Li2PtC2 [P-3m1], +1% uniaxial strain along [11-20], other dimensions held | LAK | strain energy per atom 0.169 meV/atom | longitudinal stress in uniaxial tension (+) or compression (−) 0.562 GPa
strontiofluorite (strontium difluoride), under biaxial strain of +0.5% in the (110) plane | PET-OMat-S (machine-learned potential) | strain energy per atom 0.305 meV/atom | avg. in-plane stress (+ = tension) 0.571 GPa
trigonal ordered WSe1.25Te0.75 [P3m1, No. 156], uniaxial strain ε = -1.5% along [1-100] | PBE+D3(BJ) | strain energy per atom 2.858 meV/atom | longitudinal stress in uniaxial tension (+) or compression (−) -2.767 GPa
AgCuSnSe3 [Cm], -1.5% uniaxial strain along [100] | PBE+D3 | strain energy per atom 0.993 meV/atom | longitudinal stress in uniaxial tension (+) or compression (−) -0.870 GPa
tetragonal TiRh [P4/mmm, No. 123], under biaxial strain of -1% in the (110) plane | PET-OMAD-S (machine-learned potential) | strain energy per atom 1.985 meV/atom | avg. in-plane stress (+ = tension) -2.219 GPa
monoclinic ordered Cd0.5Hg0.5S0.25Te0.75 [Pm, No. 6], under biaxial strain of -1.2% in the (100) plane | PBEsol | strain energy per atom 1.161 meV/atom | avg. in-plane stress (+ = tension) -0.496 GPa
rhombohedral ordered Mg0.75Zn0.25O [R-3m, No. 166], -2.25% biaxial strain parallel to (10-10), zero out-of-plane strain | optB88-vdW | strain energy per atom 12.04 meV/atom | avg. in-plane stress (+ = tension) -9.542 GPa
tetragonal MgPbBi2 [P4/mmm, No. 123], under biaxial strain of -1.2% in the (001) plane | LDA (remark: doubtful) | strain energy per atom 1.342 meV/atom
zinc-blende Si0.5Ge0.5, under biaxial strain of -1.5% in the (001) plane | SevenNet-0 (machine-learned potential) | strain energy per atom 3.497 meV/atom | avg. in-plane stress (+ = tension) -1.720 GPa
monoclinic In6PAs2Sb3 [Cm, No. 8], +1% biaxial strain parallel to (100), zero out-of-plane strain | MACE-MPA-0 (machine-learned potential) | strain energy per atom 1.507 meV/atom | avg. in-plane stress (+ = tension) 0.889 GPa
monoclinic ordered PtNiGe0.5Si1.5 [Pm, No. 6], under biaxial strain of -1% in the (010) plane | PET-OMat-S (machine-learned potential) | strain energy per atom 1.556 meV/atom | avg. in-plane stress (+ = tension) -1.746 GPa
tetragonal VFeN2 [P-4m2, No. 115], uniaxial strain ε = -2% along [100] | MACE-MPA-0 (machine-learned potential) | strain energy per atom 1.714 meV/atom | longitudinal stress in uniaxial tension (+) or compression (−) -2.806 GPa
tetragonal Ca2TiGeN4 [I-4, No. 82], under biaxial strain of -2% in the (001) plane | PET-OMat-S+D3(BJ) (machine-learned potential) | strain energy per atom 2.255 meV/atom | avg. in-plane stress (+ = tension) -1.450 GPa
trigonal CaZn2P2 [P-3m1, No. 164], under biaxial strain of -1.5% in the (10-10) plane | PBEsol | strain energy per atom 4.773 meV/atom | avg. in-plane stress (+ = tension) -2.568 GPa
monoclinic Ag2PdSn [Pm, No. 6], uniaxial strain ε = -0.8% along [100] | MACE-MPA-0 (machine-learned potential) | strain energy per atom 0.208 meV/atom | longitudinal stress in uniaxial tension (+) or compression (−) -0.454 GPa
tetragonal Pd5TlAs [P4/mmm, No. 123], +2% [100] uniaxial strain, lateral dimensions fixed | PET-OMat-S (machine-learned potential) | strain energy per atom 3.605 meV/atom | longitudinal stress in uniaxial tension (+) or compression (−) 3.295 GPa